Compound & Case & Method & Remark & N↑ − N↓ in the atom's Voronoi cell [electrons] \\
\hline
m-hafnium(IV) oxide & pair made of Cu in an interstitial position and a substitutional Y impurity at the Hf site, charge -1, spin 1/2, about C1 symmetry, nucleus: Hf with 7 O at 2.02 to 2.32 Å and 1 Cu at 2.57 Å, 2.57 Å from the atom with the most spin & DD-PBE0 on HSE06 geometries & this charge is never the stable one & 0.145 \\